formula & symmetry & case & theory & remark & result \\
\hline
TiNb$_2$Mn$_3$ & P4/mmm, no. 123 & +1% uniaxial strain along [100] & r2SCAN-L & - & density of states N(E) averaged over approximately E$_F$ ± 0.2 eV 0.584 states/eV per atom; spin polarisation in the vicinity of the Fermi level -39.90 %; maximum site-projected spin moment 0.362 Bohr magnetons \\
Ag8Al & I4/mmm & +3% biaxial strain in the (110) plane & r2SCAN+SOC & - & density of states N(E) averaged over approximately E$_F$ ± 0.2 eV 0.266 states/eV per atom; E$_{strain}$ 7.137 meV/atom; half-trace of the in-plane stress tensor (compression negative) 1.505 GPa \\
Cs$_2$RbWBr$_6$ & Fm-3m, no. 225 & - & EV93 & - & density of states N(E) averaged over approximately E$_F$ ± 0.2 eV 1.467 states/eV per atom \\
HfTaW & Imma, no. 74 & - & MS1 & - & density of states N(E) averaged over approximately E$_F$ ± 0.2 eV 1.093 states/eV per atom \\
Nb$_5$Ir & Cmmm, no. 65 & - & WC & - & density of states N(E) averaged over approximately E$_F$ ± 0.2 eV 0.594 states/eV per atom \\
Nb2Cr3Mo & R-3m & -0.5% biaxial strain in the (0001) plane & MN15-L & - & density of states N(E) averaged over approximately E$_F$ ± 0.2 eV 1.106 states/eV per atom \\
MgZr$_2$C & R3m, no. 160 & - & hybrid DFT (HSE06) & - & density of states N(E) averaged over approximately E$_F$ ± 0.2 eV 0.509 states/eV per atom; ⟨v$_F$⟩ 3.705 10⁵ m/s \\
Ir$_2$NiCoAl$_4$ & Cmmm, no. 65 & - & DFT (r2SCAN) & - & density of states N(E) averaged over approximately E$_F$ ± 0.2 eV 0.391 states/eV per atom \\
CaZrPt$_2$ & P4/mmm, no. 123 & - & MS0 & doubtful & density of states N(E) averaged over approximately E$_F$ ± 0.2 eV 0.534 states/eV per atom; ⟨v$_F$⟩ 5.579 10⁵ m/s \\
La2PtCu & Amm2 & -3.6% biaxial strain in the (100) plane, other dimensions held & DFT (PBEsol) & - & density of states N(E) averaged over approximately E$_F$ ± 0.2 eV 0.942 states/eV per atom; ⟨v$_F$⟩ 3.425 10⁵ m/s; E$_{strain}$ 32.50 meV/atom; half-trace of the in-plane stress tensor (compression negative) -6.370 GPa \\
CaLuS$_2$ & P4/mmm, no. 123 & - & DFT (PBEsol) & - & density of states N(E) averaged over approximately E$_F$ ± 0.2 eV 0.254 states/eV per atom; ⟨v$_F$⟩ 8.695 10⁵ m/s; Voigt–Reuss–Hill shear modulus 56.78 GPa; Hill-averaged Young's modulus 139.8 GPa; C$_{11}$ 154.9 GPa; C$_{12}$ 86.28 GPa \\
MoZnB$_4$ & Immm, no. 71 & - & DFT (LDA) & - & density of states N(E) averaged over approximately E$_F$ ± 0.2 eV 0.308 states/eV per atom \\